First-principles data

Q: What does r2SCAN+D3(BJ)-ATM give for Ge on the C site (Ge(C)) in rock salt TaC (1/27 substitution) (remark: doubtful: it includes the strain energy of another functional's geometry)?
A: The substitution energy E_sub is 4.4 eV.

Q: What does HSE give for Ba on the Rb site (Ba(Rb)) in Mo2LaRbO8 (No. 126) (1/4 substitution) (remark: doubtful: it includes the strain energy of another functional's geometry)?
A: The substitution energy E_sub is -0.4 eV.

Q: What does optB88-vdW give for Si on the Al site (Si(Al)) (site 1 of 2) in Al4Cu2NiRu (No. 38) (1/16 substitution) (remark: doubtful: it includes the strain energy of another functional's geometry)?
A: The substitution energy E_sub is 0.9 eV.

Q: What does r²SCAN give for Ti on the Mn site (Ti(Mn)) in Ni2CoMn (No. 123) (1/8 substitution) (remark: doubtful)?
A: The substitution energy E_sub is -0.5 eV.

Q: What does GGA-PBEsol give for Te on the S site (Te(S)) (site 3 of 3) in Cu2SiS3 (No. 43) (1/12 substitution)?
A: The substitution energy E_sub is 1.1 eV.

Task: estimate the BLYP result for Pb substituting for Al in chalcopyrite AgAlSe2 (I-42d) (1 in 10) (remark: doubtful: it includes the strain energy of another functional's geometry).
Answer: substitution energy E_sub 2.2 eV

Task: estimate the BLYP+D3 result for Te on the Si site (Te(Si)) (site 2 of 3) in HP2-SiS2 (No. 14) (1/12 substitution) (remark: doubtful: it includes the strain energy of another functional's geometry).
Answer: substitution energy E_sub 3.6 eV

Task: estimate the optPBE-vdW result for Ga on the W site (Ga(W)) (site 1 of 3) in VW3S7Te (No. 156) (1/12 substitution) (remark: doubtful: it includes the strain energy of another functional's geometry).
Answer: substitution energy E_sub 4.1 eV

Q: What does DFT-LDA give for Br on the O site (Br(O)) in ilmenite SnCdO3 (1/24 substitution) (remark: doubtful: it includes the strain energy of another functional's geometry)?
A: The substitution energy E_sub is 3.6 eV.

Q: What does GGA-PBEsol give for Au on the Ir site (Au(Ir)) (site 2 of 2) in Ir6CrTi (No. 187) (1/18 substitution)?
A: The substitution energy E_sub is 1.2 eV.

Task: estimate the r²SCAN result for Ca on the La site (Ca(La)) in orthorhombic InLaO3 (No. 62) (1/8 substitution).
Answer: substitution energy E_sub 4.0 eV

Task: estimate the PET-OMat-S (machine-learned potential) result for Al on the Zn site (Al(Zn)) in ZnCd3Se4 (No. 215) (1/4 substitution).
Answer: substitution energy E_sub -0.1 eV

Task: estimate the DFT-LDA result for Si on the As site (Si(As)) (site 1 of 4) in GaIn5As4Sb2 (No. 156) (1/12 substitution) (remark: doubtful: it includes the strain energy of another functional's geometry).
Answer: substitution energy E_sub 1.3 eV

Task: estimate the MACE-MPA-0 (machine-learned potential) result for Na on the Rh site (Na(Rh)) in RhNb (No. 123) (1/16 substitution).
Answer: substitution energy E_sub 3.8 eV

Q: What does SCAN+rVV10 give for Ge on the Ga site (Ge(Ga)) (site 2 of 3) in Ga6InAs7 (No. 44) (1/12 substitution) (remark: doubtful: it includes the strain energy of another functional's geometry)?
A: The substitution energy E_sub is 1.4 eV.

Task: estimate the PET-OMAD-S (machine-learned potential) result for Al on the Ga site (Al(Ga)) in Ga4PtRh (No. 123) (1/16 substitution).
Answer: substitution energy E_sub -0.4 eV